First-principles data

The (010) surface of InAlSe2 in Cc (4.3 Å film) was studied in r2SCAN (remark: doubtful: it includes the strain energy of another functional's geometry), where its surface energy equals 0.35 J/m2.
Within optB86b-vdW, the (010) facet of intermetallic LaYIrGa in Amm2, No. 38 (10.4 Å film) (remark: doubtful: it includes the strain energy of another functional's geometry) is found to have a surface energy of 1.18 J/m2.
The (010) facet of cesium selenide in Fdd2, No. 43 (4.8 Å film) was studied in PET-OMAD-S (machine-learned potential), where its surface energy equals 0.07 J/m2.
The (112̄0) facet of intermetallic Sr₂PdAl in R3m, No. 160 (8.7 Å film) was studied in SG4 (remark: doubtful: it includes the strain energy of another functional's geometry), where its surface energy equals 0.70 J/m2.
Within MACE-MPA-0 (machine-learned potential), the (110) facet of intermetallic MgTiAuAg in F4̄3m, No. 216 (11.4 Å film) is found to have a surface energy of 1.11 J/m2.
The (100) facet of intermetallic AuAl₈ in I4/mmm, No. 139 (8.5 Å film) was studied in r2SCAN (remark: doubtful: it includes the strain energy of another functional's geometry), where its surface energy equals 1.09 J/m2.
The (110) facet of BiLaO₂Se in P2₁/m, No. 11 (10.3 Å film) was studied in PBEsol, where its surface energy equals 0.56 J/m2.
The (101̄0) facet of intermetallic AuGa in P6₃/mmc, No. 194 (10.0 Å film) was studied in HSEsol (remark: doubtful: it includes the strain energy of another functional's geometry), where its surface energy equals 0.89 J/m2.
Within MACE-MPA-0 (machine-learned potential), the (100) facet of intermetallic WRh₃ in I4/mmm, No. 139 (9.5 Å film) is found to have a surface energy of 2.69 J/m2.
The (001) facet of AuO (gold oxide) in C2/c, No. 15 (5.1 Å film) was studied in r2SCAN, where its surface energy equals 1.14 J/m2.
The (010) facet of Mg₃SSe₂ in Cc, No. 9 (18.6 Å film) was studied in N12-SX (remark: doubtful: it includes the strain energy of another functional's geometry), where its surface energy equals 0.54 J/m2.
Within r2SCAN, the (110) facet of intermetallic Ta₃Mo₂Fe in P4/mmm, No. 123 (6.7 Å film) (remark: doubtful) is found to have a surface energy of 2.86 J/m2.
Within MEAM (force field), the (100) facet of intermetallic TiNi₃Al₄ in I4/mmm, No. 139 (9.7 Å film) is found to have a surface energy of 1.57 J/m2.
Within r2SCAN, the (110) facet of Mg₄CuO₅ (magnesium copper oxide) in I4/mmm, No. 139 (8.4 Å film) is found to have a surface energy of 0.95 J/m2.
Within MACE-MPA-0+D3(BJ) (machine-learned potential), the (100) facet of CuLi₄NCl₂ in Immm, No. 71 (9.0 Å film) is found to have a surface energy of 1.00 J/m2.
Within HSE06, the (100) facet of Sc₃NiC₄ (scandium nickel carbide) in Immm, No. 71 (8.5 Å film) (remark: doubtful: it includes the strain energy of another functional's geometry) is found to have a surface energy of 2.16 J/m2.
Within EAM (force field), the (11-20) surface of Co4PtNi3 in R3m (3.8 Å film) is found to have a surface energy of 2.33 J/m2.
The (010) surface of Bi4S3Se3 in Pmc21 (11.5 Å film) was studied in PBEsol, where its surface energy equals 0.30 J/m2.
Within mBEEF, the (0001) facet of intermetallic Au₂In₃ in P6₃/mmc, No. 194 (19.9 Å film) is found to have a surface energy of 0.64 J/m2.
Within CHGNet 0.3.0 (machine-learned potential), the (001) facet of orthorhombic VSmO₃ (5.4 Å film) is found to have a surface energy of 0.86 J/m2.
The (100) surface of TiRh2Al in I4/mmm (4.1 Å film) was studied in PBEsol, where its surface energy equals 2.32 J/m2.
The (11-20) surface of ErTlSe2 in R-3m (4.1 Å film) was studied in PBEsol, where its surface energy equals 0.49 J/m2.
Within HSE03+SOC, the (110) facet of intermetallic Sc₃Ir₂Cu in P4/mmm, No. 123 (6.7 Å film) (remark: doubtful: it includes the strain energy of another functional's geometry) is found to have a surface energy of 1.72 J/m2.
Within PET-OMAD-S (machine-learned potential), the (112̄0) facet of WMoGe₂ (tungsten molybdenum germanide) in P6̄m2, No. 187 (11.1 Å film) is found to have a surface energy of 2.42 J/m2.
The (110) facet of intermetallic Mg₂ScZn in P4mm, No. 99 (13.3 Å film) was studied in r2SCAN, where its surface energy equals 0.97 J/m2.
Within LDA, the (10-10) surface of MnNiSe2 in P-3m1 (12.6 Å film) (remark: doubtful: it includes the strain energy of another functional's geometry) is found to have a surface energy of 0.56 J/m2.
Within r2SCAN, the (010) facet of BaSbAs in P2₁/m, No. 11 (4.3 Å film) is found to have a surface energy of 0.47 J/m2.
The (110) facet of intermetallic ZrRuRhGa in F4̄3m, No. 216 (4.4 Å film) was studied in r2SCAN, where its surface energy equals 1.95 J/m2.
The (112̄0) facet of intermetallic Au₃Ag₃In₂ in P3m1, No. 156 (7.4 Å film) was studied in PBEsol, where its surface energy equals 0.74 J/m2.
The (001) facet of intermetallic HfCrAl₄ in Pmma, No. 51 (19.7 Å film) was studied in r2SCAN, where its surface energy equals 1.06 J/m2.
The (100) facet of Pd₅In₂Ge (palladium indium germanide) in Pbam, No. 55 (11.2 Å film) was studied in PBEsol, where its surface energy equals 1.15 J/m2.
The (110) facet of intermetallic Pt₅Ni₄ in I4/mmm, No. 139 (5.7 Å film) was studied in MEAM (force field), where its surface energy equals 2.09 J/m2.